DFT results

LDA on r2SCAN+rVV10 geometries run on zero-bias MIM junction of FE Hf0.5Zr0.5O2(111) (Pca2_1) with Ti(0001) on both sides, 6 cation layers, ordered alloy, hcp Ti strained to match the film, abrupt interfaces, single domain, polarization referenced to cubic fluorite (remark: not checked against measurements; the electrode is strained by up to 7.9%; an electrode reconstructed) finished: out-of-plane electric field in the film (negative if it opposes the polarization) = 0.7 MV/cm